Computed values

[GGA-PBEsol] CdAgCa2 in P4/mmm, #123, in the unit cell of Ca2AgIn: phonon resistivity ρph perpendicular to c at T = 300 K = 12.67 uOhm cm, phonon contribution to the c-axis resistivity at 300 K = 13.06 uOhm cm, electron-phonon coupling constant λ = 0.358, electronic mean free path ℓ at 300 K = 8.424 nm
[r²SCAN] Zr3N in R-3c, #167: phonon resistivity ρph perpendicular to c at T = 300 K = 82.01 uOhm cm, phonon contribution to the c-axis resistivity at 300 K = 49.54 uOhm cm, electron-phonon coupling constant λ = 0.568, electronic mean free path ℓ at 300 K = 2.571 nm
[r²SCAN] Mo3Nb in P4_2/mmc, #131: phonon resistivity ρph perpendicular to c at T = 300 K = 34.58 uOhm cm, phonon contribution to the c-axis resistivity at 300 K = 35.47 uOhm cm, electronic mean free path ℓ at 300 K = 3.842 nm
[GGA-PBEsol] GaZr2N in P6_3/mmc, #194, in the unit cell of Ti2GaN: phonon resistivity ρph perpendicular to c at T = 300 K = 18.91 uOhm cm, phonon contribution to the c-axis resistivity at 300 K = 17.13 uOhm cm, electron-phonon coupling constant λ = 0.283, electronic mean free path ℓ at 300 K = 10.04 nm
[r²SCAN] Y2CoNiB2N2 in P-4m2: phonon resistivity ρph perpendicular to c at T = 300 K = 29.76 uOhm cm, phonon contribution to the c-axis resistivity at 300 K = 24.58 uOhm cm, electron-phonon coupling constant λ = 0.562, electronic mean free path ℓ at 300 K = 6.339 nm
[GGA-PBEsol] Co2LuBGe in I4mm, #107, in the unit cell of LaCo2BGe: phonon resistivity ρph perpendicular to c at T = 300 K = 43.37 uOhm cm, phonon contribution to the c-axis resistivity at 300 K = 20.11 uOhm cm, electron-phonon coupling constant λ = 0.385, electronic mean free path ℓ at 300 K = 4.522 nm
[r²SCAN] Zr2NiAl8 in P4/mmm: phonon resistivity ρph perpendicular to c at T = 300 K = 21.29 uOhm cm, phonon contribution to the c-axis resistivity at 300 K = 36.34 uOhm cm, electron-phonon coupling constant λ = 0.439, electronic mean free path ℓ at 300 K = 6.748 nm
[GGA-PBEsol] TiZrCSe in R3m, #160 (remark: doubtful): phonon resistivity ρph perpendicular to c at T = 300 K = 27.98 uOhm cm, phonon contribution to the c-axis resistivity at 300 K = 46.62 uOhm cm, electron-phonon coupling constant λ = 0.074, electronic mean free path ℓ at 300 K = 23.86 nm
[GGA-PBEsol] Rh2YB2C in I4/mmm, #139: phonon resistivity ρph perpendicular to c at T = 300 K = 16.28 uOhm cm, phonon contribution to the c-axis resistivity at 300 K = 18.04 uOhm cm, electron-phonon coupling constant λ = 0.362, electronic mean free path ℓ at 300 K = 8.546 nm
[r²SCAN] MoNb2Si2 in P4/mbm: phonon resistivity ρph perpendicular to c at T = 300 K = 36.38 uOhm cm, phonon contribution to the c-axis resistivity at 300 K = 55.09 uOhm cm, electron-phonon coupling constant λ = 0.527, electronic mean free path ℓ at 300 K = 3.954 nm
[GGA-PBEsol] WRu3 in P63/mmc: phonon resistivity ρph perpendicular to c at T = 300 K = 31.43 uOhm cm, phonon contribution to the c-axis resistivity at 300 K = 15.36 uOhm cm, electron-phonon coupling constant λ = 0.711, electronic mean free path ℓ at 300 K = 3.776 nm
[r²SCAN] trigonal BaSi2 in P-3m1, +1.5% biaxial strain in the (0001) plane, other dimensions held: phonon resistivity ρph perpendicular to c at T = 300 K = 30.51 uOhm cm, phonon contribution to the c-axis resistivity at 300 K = 56.76 uOhm cm, electron-phonon coupling constant λ = 0.358, electronic mean free path ℓ at 300 K = 8.650 nm
[r²SCAN] Ti2Nb3HfN6 in P3m1, #156: phonon resistivity ρph perpendicular to c at T = 300 K = 90.58 uOhm cm, phonon contribution to the c-axis resistivity at 300 K = 165.7 uOhm cm, electron-phonon coupling constant λ = 0.668, electronic mean free path ℓ at 300 K = 3.132 nm
[r²SCAN] AlCu2Sr in P6_3/mmc, #194: phonon resistivity ρph perpendicular to c at T = 300 K = 7.432 uOhm cm, phonon contribution to the c-axis resistivity at 300 K = 53.19 uOhm cm, electron-phonon coupling constant λ = 0.340, electronic mean free path ℓ at 300 K = 12.05 nm
[r²SCAN] Ti3TaAl2C2 in P3m1, on the lattice of Ti3TaIn2C2: phonon resistivity ρph perpendicular to c at T = 300 K = 22.85 uOhm cm, phonon contribution to the c-axis resistivity at 300 K = 69.62 uOhm cm, electron-phonon coupling constant λ = 0.246, electronic mean free path ℓ at 300 K = 9.187 nm
[r²SCAN] Al5Co4Ru in P4/mmm, #123: phonon resistivity ρph perpendicular to c at T = 300 K = 7.256 uOhm cm, phonon contribution to the c-axis resistivity at 300 K = 6.674 uOhm cm, electron-phonon coupling constant λ = 0.112, electronic mean free path ℓ at 300 K = 40.91 nm